ordered BaSrSi0.5Ge0.5S4 (space group Pm) by PET-OMAD-S+D3(BJ) (machine-learned potential) -> lowest optical phonon at the zone centre (negative if imaginary) 24.34 cm⁻¹
ordered YP0.25As0.25Sb0.5 (space group P2/m) by PET-OMAD-S (machine-learned potential) -> lowest optical phonon at the zone centre (negative if imaginary) 73.05 cm⁻¹
SrNiGa6 (space group P4/mmm) by HSE06 -> lowest optical phonon at the zone centre (negative if imaginary) 65.25 cm⁻¹
ZrAl2SrO6 (space group R32) by MACE-MPA-0 (machine-learned potential) -> lowest optical phonon at the zone centre (negative if imaginary) -235.9 cm⁻¹
CdZnSSe (space group R3m) by PET-MAD-S 1.6 (machine-learned potential) -> lowest optical phonon at the zone centre (negative if imaginary) 49.76 cm⁻¹
TaWCo9Cu (space group R3m) by EAM (force field) -> lowest optical phonon at the zone centre (negative if imaginary) 67.34 cm⁻¹
Zn2HgBe2Te5 (space group I-4m2) by PET-MAD-S 1.6+D3(BJ) (machine-learned potential) -> lowest optical phonon at the zone centre (negative if imaginary) 27.96 cm⁻¹
Ag3CuLaSi2 (space group Amm2) by PET-OMat-S (machine-learned potential) -> lowest optical phonon at the zone centre (negative if imaginary) 80.76 cm⁻¹
CuNiRh4 (space group P3m1) by PET-OMat-S (machine-learned potential) -> lowest optical phonon at the zone centre (negative if imaginary) 58.32 cm⁻¹
ordered Ti2Sn0.5Si0.5N (space group P-6m2) by HSE06 -> lowest optical phonon at the zone centre (negative if imaginary) 86.60 cm⁻¹
Cu5Pd4 (space group I4/mmm) by EAM (force field) -> lowest optical phonon at the zone centre (negative if imaginary) 105.4 cm⁻¹
Ni7Zr (space group P-6m2) by PET-OMat-S (machine-learned potential) -> lowest optical phonon at the zone centre (negative if imaginary) 107.0 cm⁻¹
In4B2P3As3 (space group P3m1) by PBEsol -> lowest optical phonon at the zone centre (negative if imaginary) 27.55 cm⁻¹
MgV4Co5 (space group P4/mmm) by SevenNet-0 (machine-learned potential) -> lowest optical phonon at the zone centre (negative if imaginary) 53.18 cm⁻¹
Pd2C (space group I4/mcm) by PET-MAD-S 1.6 (machine-learned potential) -> lowest optical phonon at the zone centre (negative if imaginary) -271.6 cm⁻¹
Sr2AgBi (space group Fm-3m) by PET-OMAD-S (machine-learned potential) -> lowest optical phonon at the zone centre (negative if imaginary) 53.76 cm⁻¹
IrV7 (space group I4/mmm) by PBEsol -> lowest optical phonon at the zone centre (negative if imaginary) 150.9 cm⁻¹
Ca2PH (space group P4/nmm) by PET-OMat-S (machine-learned potential) -> lowest optical phonon at the zone centre (negative if imaginary) 88.40 cm⁻¹
Ni2TiTa (space group P4/mmm) by PET-OMat-S (machine-learned potential) -> lowest optical phonon at the zone centre (negative if imaginary) -107.8 cm⁻¹
Nb6MnTl (space group Pm-3) by PBEsol -> lowest optical phonon at the zone centre (negative if imaginary) 111.8 cm⁻¹
Pd3SrGe (space group Imma) by PBEsol -> lowest optical phonon at the zone centre (negative if imaginary) 48.47 cm⁻¹
Al2GeS (space group I-42d) by MACE-MPA-0 (machine-learned potential) -> lowest optical phonon at the zone centre (negative if imaginary) 89.27 cm⁻¹
AlInS3 (space group R3c), biaxial ε∥ = -1%, (0001) plane by PBEsol -> lowest optical phonon at the zone centre (negative if imaginary) 85.95 cm⁻¹, mean electronic relative permittivity 8.263, long-wavelength refractive index (mean over directions) 2.874
PtLa2P2 (space group P6_3/mmc) by SevenNet-l3i5 (machine-learned potential) -> lowest optical phonon at the zone centre (negative if imaginary) -32.02 cm⁻¹
CdSrSSe (space group R3m) by MACE-MPA-0 (machine-learned potential) -> lowest optical phonon at the zone centre (negative if imaginary) 59.32 cm⁻¹
4H-germanium carbide, uniaxially strained by -1.5% along [0001] by r2SCAN+D3(BJ)-ATM -> lowest optical phonon at the zone centre (negative if imaginary) 122.7 cm⁻¹, mean electronic relative permittivity 7.471, long-wavelength refractive index (mean over directions) 2.733, birefringence (extraordinary less ordinary index) -0.001
HfZr2S6 (space group C2/m) by MACE-MPA-0+D3(BJ) (machine-learned potential) -> lowest optical phonon at the zone centre (negative if imaginary) 48.11 cm⁻¹
Co3Pt8 (space group C2/m) by EAM (force field) -> lowest optical phonon at the zone centre (negative if imaginary) 59.09 cm⁻¹
SnGe2O6 (space group P-31m) by PBEsol -> lowest optical phonon at the zone centre (negative if imaginary) 164.1 cm⁻¹
Co9ZrHf2 (space group R-3m) by PET-OMat-S (machine-learned potential) -> lowest optical phonon at the zone centre (negative if imaginary) 72.28 cm⁻¹
ordered Hf0.25Zr0.75Zn2 (space group P3m1) by MACE-MPA-0 (machine-learned potential) -> lowest optical phonon at the zone centre (negative if imaginary) 74.25 cm⁻¹
PdBa2F6 (space group I4/mmm) by MACE-MPA-0 (machine-learned potential) (remark: doubtful: it relaxed to a cell whose proportions differ from the given one's by over 8%) -> lowest optical phonon at the zone centre (negative if imaginary) 39.29 cm⁻¹